compound, space group, theory, result
SrRhZnGe2, I-4m2, r²SCAN, Rh 4d PDOS per atom integrated over occupied states 8.5; DOS-weighted average of E − E_F over occupied Rh 4d states -2.39 eV; Zn 3d PDOS per atom integrated over occupied states 9.9; DOS-weighted average of E − E_F over occupied Zn 3d states -7.66 eV; Ge 4s PDOS per atom integrated over occupied states 1.6; DOS-weighted average of E − E_F over occupied Ge 4s states -8.91 eV
SrFe5P3, Cmcm, r²SCAN, Fe 3d PDOS per atom integrated over occupied states 6.8; DOS-weighted average of E − E_F over occupied Fe 3d states -2.93 eV; P 3p PDOS per atom integrated over occupied states 4.1; DOS-weighted average of E − E_F over occupied P 3p states -4.67 eV
Zr6TiSb2, P-62m, r²SCAN, Sb 5p PDOS per atom integrated over occupied states 3.7; DOS-weighted average of E − E_F over occupied Sb 5p states -3.65 eV
Ba3Pd3Zn, Cmcm, r²SCAN, Ba 5p PDOS per atom integrated over occupied states 6.0; DOS-weighted average of E − E_F over occupied Ba 5p states -14.03 eV; Pd 4d PDOS per atom integrated over occupied states 9.6; DOS-weighted average of E − E_F over occupied Pd 4d states -2.77 eV; Zn 3d PDOS per atom integrated over occupied states 10; DOS-weighted average of E − E_F over occupied Zn 3d states -7.36 eV
Ir2CuSi, Fm-3m, r²SCAN, Ir 5d PDOS per atom integrated over occupied states 8.2; DOS-weighted average of E − E_F over occupied Ir 5d states -3.54 eV; Cu 3d PDOS per atom integrated over occupied states 9.7; DOS-weighted average of E − E_F over occupied Cu 3d states -2.84 eV; Si 3p PDOS per atom integrated over occupied states 2.8; DOS-weighted average of E − E_F over occupied Si 3p states -5.63 eV
Tm2CuB4O10, P21/c, r2SCAN+U, Tm 5d PDOS per atom integrated over occupied states 1.2; DOS-weighted average of E − E_VBM over occupied Tm 5d states -3.44 eV; Cu 3d PDOS per atom integrated over occupied states 9.2; DOS-weighted average of E − E_VBM over occupied Cu 3d states -3.43 eV; B 2p PDOS per atom integrated over occupied states 1.0; DOS-weighted average of E − E_VBM over occupied B 2p states -5.80 eV
siliceous ferrierite (SiO2), Immm, r²SCAN, Si 3p PDOS per atom integrated over occupied states 0.9; DOS-weighted average of E − E_VBM over occupied Si 3p states -4.62 eV; O 2p PDOS per atom integrated over occupied states 5.2; DOS-weighted average of E − E_VBM over occupied O 2p states -2.73 eV
Sc6CoCu5, Immm, r²SCAN, Sc 3d PDOS per atom integrated over occupied states 2.0; DOS-weighted average of E − E_F over occupied Sc 3d states -1.87 eV; Co 3d PDOS per atom integrated over occupied states 7.9; DOS-weighted average of E − E_F over occupied Co 3d states -1.93 eV; Cu 3d PDOS per atom integrated over occupied states 9.7; DOS-weighted average of E − E_F over occupied Cu 3d states -3.36 eV
HfZr3Bi2P2, P3m1, r²SCAN, Hf 5d PDOS per atom integrated over occupied states 3.2; DOS-weighted average of E − E_F over occupied Hf 5d states -2.81 eV; Zr 4d PDOS per atom integrated over occupied states 3.2; DOS-weighted average of E − E_F over occupied Zr 4d states -2.55 eV; Bi 6s PDOS per atom integrated over occupied states 1.6; DOS-weighted average of E − E_F over occupied Bi 6s states -11.13 eV
Zn3Ga8, Pm-3m, r²SCAN, Zn 3d PDOS per atom integrated over occupied states 9.9; DOS-weighted average of E − E_F over occupied Zn 3d states -7.99 eV; Ga 4s PDOS per atom integrated over occupied states 1.3; DOS-weighted average of E − E_F over occupied Ga 4s states -6.11 eV; Ga 4p PDOS per atom integrated over occupied states 2.2; DOS-weighted average of E − E_F over occupied Ga 4p states -3.75 eV
NbRh5Ga4, P4/mmm, r²SCAN, Nb 4d PDOS per atom integrated over occupied states 4.1; DOS-weighted average of E − E_F over occupied Nb 4d states -2.42 eV; Rh 4d PDOS per atom integrated over occupied states 8.4; DOS-weighted average of E − E_F over occupied Rh 4d states -3.11 eV; Ga 4s PDOS per atom integrated over occupied states 1.0; DOS-weighted average of E − E_F over occupied Ga 4s states -8.19 eV
Y4Pt3Ga16, P4/mmm, r²SCAN, Ga 4p PDOS per atom integrated over occupied states 2.1; DOS-weighted average of E − E_F over occupied Ga 4p states -3.94 eV